We ran rev-vdW-DF2//r²SCAN+rVV10 on the etch step (*P)2(*PBr)InBr → the surface without it + InBr(g) (InBr leaving; once the site has reacted with 1 Br2) on clean InP(110) (1.47 nm^2 surface supercell) (remark: not checked against measurements) and found that its reaction energy (to the separated products) is 2.10 eV. We ran r²SCAN with HSE06 band edges on interstitial Fe (Fe_i) in zincblende ZnS (No. 216) (remark: a lower state may be missing; a further charge may be stable; a charge may not be stable) and found that its highest stable charge is 3 e. We ran r²SCAN on nitrogen incorporated in place of oxygen in the amorphous InGaZnO4 network (charge +1, as N bonded to an O, with O bonded to Ga at 1.88 Å, Ga at 1.93 Å, and N bonded to Ga at 1.93 Å, Zn at 1.95 Å, In at 2.27 Å) (remark: a learned potential made the glass) and found that its O-N bond length is 1.501 Å, its highest harmonic wavenumber of the defect's atoms, with the host held is 847 cm-1, its Bader charge of that O is -0.92 e and its Bader charge of that N is -0.89 e. When V_N + H near the Al2O3/GaN(0001) interface (distance from interface 1 4.1 Å, within GaN, (0001) Ga-face in contact with Al2O3) is calculated with r²SCAN (remark: one site in one model; a metastable level in HSE06; the same calculation in HSE06 missed its lab check), the transition level above valence band of GaN (+1/0) is 1.41 eV. We ran dielectric-dependent r²SCAN hybrid on r²SCAN geometries on Al on an interstitial site at the Shockley partial with a 90° angle between Burgers vector and dislocation line in Si (No. 227) (Burgers vector 1/6⟨112⟩, line along ⟨110⟩, glide plane (111), core structure: glide set, with the single-period reconstruction, one defect per 15.4 Å of line) (remark: the same calculation in r2SCAN missed its lab check; the clean core has a lower form, which was corrected for) and found that its binding energy to the dislocation (positive if they attract, charge +1) is 0.95 eV. When an ordered monolayer of the phosphonic acid C11H26NO3P (R-PO(OH)2 → RPO3H* + H*, R = 11-aminoundecyl, H* on a surface anion) on bare monoclinic WO3(001) (3.69 molecules per nm², 2 per cell) is calculated with optB88-vdW on rev-vdW-DF2 geometries (remark: this kind of calculation missed its lab check; such changes were mostly too negative; protons moved, so the layer isn't quite the equation's product), the change in work function on coating (the step in the vacuum level, with no band bending) is -1.73 eV. We ran ωB97M-V/C-PCM//B3LYP-D4 on the NH2OH + SiH(OH)3 reaction yielding Si(OH)3(ONH2) + H2 in water (1 M undissociated species in pure water, implicit solvent only) (remark: checked against only a few measurements) and found that its Gibbs energy of reaction at 25 °C is -78.8 kJ/mol. When a (001)-oriented polar orthorhombic Hf0.5Zr0.5O2 film (space group Pca2_1) between two short-circuited CoSi2(110) electrodes (ordered-alloy film of 8 cation layers, fluorite-structure CoSi2 strained to the film lattice, monodomain with sharp interfaces, polarization relative to the cubic fluorite phase) is calculated with RPBE on r²SCAN+rVV10 geometries (remark: the same calculation in r2SCAN+rVV10 missed its lab check; includes any change in the interface's bonding), the change in the electron barrier on polarization switching (pointing away from the electrode minus toward it) is -0.42 eV. When the P-vacancy pair (P_Ge–Vac_Ge) in diamond-cubic Ge (No. 227) (at the measured lattice, charge -2, spin 1/2, about Cs symmetry, nucleus: Ge with 3 Ge at 2.48 to 2.53 Å, with the most spin, mean of 2 alike) is calculated with HSE06 (remark: probably depends on the cell's size; sensitive to the k-mesh; the isotropic part lacks core polarization), the isotropic ⁷³Ge hyperfine coupling a is -185 MHz and the axial ⁷³Ge hyperfine coupling b (A∥ = a + 2b) is -6.51 MHz. When a Cr-for-C substitution (Cr_C) in 4H-SiC (4H structure, k-site C replaced by Cr, charge-neutral, spin state 2S = 2, relaxed to an off-site interstitial-plus-vacancy-type configuration, average over all directions) is calculated with r²SCAN + T-matrix and Boltzmann transport (remark: this method missed its lab check; leaves out scattering by the defect's spin or reorientation), the threshold defect concentration (lowering the lattice thermal conductivity at 300 K by 10%) is 2.3e+18 cm⁻³ and the threshold defect concentration (lowering the lattice thermal conductivity at 300 K by 50%) is 4.2e+19 cm⁻³. We ran r²SCAN on the 108 O atoms in non-crystalline In-Ga oxide of metal composition In:Ga = 1:5 (defect-free, melt-quenched sample 6) (remark: not checked against measurements; a learned potential made the glass) and found that its mean initial-state O 1s binding-energy shift (of the 6 bonded to 2 Ga, relative to the mean of all) is -0.80 eV, its mean initial-state O 1s binding-energy shift (of the 43 bonded to 3 Ga, relative to the mean of all) is 0.14 eV, its mean initial-state O 1s binding-energy shift (of the 5 bonded to 2 In and 1 Ga, relative to the mean of all) is -0.22 eV, its mean initial-state O 1s binding-energy shift (of the 4 bonded to 2 In and 2 Ga, relative to the mean of all) is 0.41 eV, its mean initial-state O 1s binding-energy shift (of the 46 bonded to 1 In and 2 Ga, relative to the mean of all) is -0.06 eV and its mean initial-state O 1s binding-energy shift (of the 3 bonded to 1 In and 3 Ga, relative to the mean of all) is 0.39 eV. We ran r²SCAN on an In dangling bond (backed by two P and one O) near the interface of Al2O3 on In-terminated InP(001) (0.5 Å into the InP from interface 1, the upper cation-terminated (001) face of InP against Al2O3, total charge 0, reaction: In• + HCl → In-Cl + H) (remark: one path at one site in one model; the released atom ends up bonded, not free; a higher saddle may be missing; not checked against measurements) and found that its forward barrier is 0.62 eV. When an O atom (bonded to 3 In; to 4 In without the defect; 2.61 Å from the defect) at an O vacancy (charge +2; the missing O was bonded to 2 In and 1 Zn; nearest metals Zn at 1.5 Å, In at 2.1 Å, Zn at 2.7 Å, In at 2.9 Å and Zn at 3.1 Å) in non-crystalline In-Zn oxide of metal composition In:Zn = 2:1 is calculated with r²SCAN (remark: such values missed their lab check; a learned potential made the glass), the quadrupole coupling C_Q of ¹⁷O is 2.39 MHz and the field-gradient asymmetry η is 0.64. When F trapped at a vacancy of Al in Ta2AlC (P63/mmc) (F next to 2 Al and 2 Ta) is calculated with r²SCAN (remark: rough, from a coarse k-mesh), the relaxation volume is 0.7 Å³. We ran r²SCAN+rVV10//rev-vdW-DF2 on SiH3Cl adsorbed on Co/Si-terminated CoSi(100) precovered with 3.2 Me-amd per nm² (1.56 nm² cell, Me-amd: N,N'-dimethylacetamidinate) (remark: the same calculation in rev-vdW-DF2 missed its lab check on clean surfaces; the surface itself rearranges; the layer rearranges into a higher form than its reference, and a lower one may exist; it may split as it lands; the layer has a lower arrangement that the search missed; the slab's lower magnetic state isn't used) and found that its adsorption energy (negative if bound) is -0.73 eV. When AlN:O in the held-flat layered hexagonal structure, O on 6.25% of anion sites, compensating cation vacancies on 2.08% of cation sites (clamped to the wurtzite phase's (0001) plane at -2% biaxial strain, Al47N45O3 cell) is calculated with r²SCAN (remark: not checked against measurements), the lattice constant a is 3.046 Å and the lattice constant c is 4.522 Å. When a C atom (bonded to 3 H and Al; one of 2 alike) of intact adsorbed AlMe2Cl on pristine monoclinic HfO2(001) (surface coverage 0.95 nm⁻²) is calculated with PBEsol ΔSCF on r²SCAN+rVV10 geometries (remark: not checked against measurements; the surface is metastable, as it has a lower form; a bond of the surface opens), the core-level C 1s binding-energy shift (relative to C bonded to 3 H and Al in gaseous AlMe2Cl) is -1.53 eV. When the aqueous cleavage of the Ge-Ge bond of Ge(OGeH3)2(GeH3)-GeH3 (a cluster model of germanium under its native oxide) by F⁻ (3 further explicit waters, etchant at 1 mol/L, direct path with no adduct) is calculated with PBE0-D3(BJ)/SMD//B3LYP-D4 (remark: this method missed its lab check; no saddle was found, so a constrained structure stands in for it), the Gibbs energy of the first transition state relative to the separated reactants (Ge-F forms and Ge-Ge breaks, 25 °C) is 118.6 kJ/mol. We ran HISS on near-interfacial V_O in an amorphous Y2O3/SiO2 bilayer, both layers amorphous (site in the amorphous Y2O3 film, 1.7 Å off interface 1, CN = 4 (Y)) (remark: one site in one model; a metastable level in HSE06; the glass itself may hold the carrier; not converged with the cell's size; a lower structure may be missing; the same calculation in HSE06 missed its lab check) and found that its transition level above valence band of amorphous Y2O3 (+2/+1) is 5.05 eV. We ran HSE06 on r²SCAN+rVV10 geometries on P42/nmc HfO2 containing 3.12 cation% Sr, compensating O vacancies on 1.56% and further uncompensated O vacancies on 3.12% of the O sites (zero stress, one Hf31SrO61 special quasirandom structure (SQS)) (remark: the same calculation in r2SCAN+rVV10 missed its lab check; the tetragonal cell is distorted, and is tetragonal only on average) and found that its energy relative to the polar Pca21 phase is 34.1 meV per formula unit. When the reaction O-H* + InMe3 → O-InMe2* + CH4 (first ligand exchange) on hydroxylated m-ZrO2(001) (7.5 bridging OH nm⁻²) (slab area 1.07 nm² per cell) is calculated with transition-state theory on r²SCAN+rVV10 (remark: this method missed its lab check on barriers), the log10 of the rate constant of crossing the barrier in s⁻¹ (from the adsorbed state, 100 °C) is 7.9, the log10 of the rate constant of crossing the barrier in s⁻¹ (from the adsorbed state, 200 °C) is 9.1, the log10 of the rate constant of crossing the barrier in s⁻¹ (from the adsorbed state, 300 °C) is 9.9 and the log10 of the rate constant of crossing the barrier in s⁻¹ (from the adsorbed state, 400 °C) is 10.4. We ran PBE0-D3(BJ) on r²SCAN+rVV10 geometries on the reaction As-As + HF → As-F + H-As of one molecule with one As-As bond in As2Se3 in non-crystalline form (chosen typical bond 2.51 Å, attacked As 2×Se + 1×As, leaving As 2×Se + 1×As at 94°, 101° to the bond) (remark: not checked against measurements; a learned potential made the glass) and found that its energy of the molecule beside the bond before it reacts (relative to the free gas and the empty glass) is -0.20 eV. When a tetragonal PbTiO3(001) film (space group P4mm) between two short-circuited RuO2-terminated SrRuO3(001) electrodes (PbO-terminated, 17 cation planes, SrRuO3 cubic perovskite electrodes strained to the film, abrupt single domain, full La substitution in the top terminal plane, P toward the bottom interface, planes numbered from the top) is calculated with r²SCAN+rVV10 (remark: not checked against measurements), the density of states at the Fermi level in cation plane 1 is 0.10 per eV per cation, the density of states at the Fermi level in cation plane 2 is 0.0089 per eV per cation, the density of states at the Fermi level in cation plane 3 is 0.00069 per eV per cation, the density of states at the Fermi level in cation plane 4 is 0.00014 per eV per cation, the density of states at the Fermi level in cation plane 5 is 1.3e-05 per eV per cation and the density of states at the Fermi level in cation plane 6 is 5.9e-06 per eV per cation. We ran r²SCAN on HSE06 geometries on the B-Y pair (B_Si–Y_Hf) in hafnon (HfSiO4) (charge -1, spin 1/2, about Cs symmetry, nucleus: O with 1 B at 1.49 Å and 2 Hf at 2.21 to 2.45 Å, 2.04 Å from the atom with the most spin) (remark: the sign means little, as η is near 1) and found that its quadrupole coupling eQVzz/h of ¹⁷O is 8.61 MHz.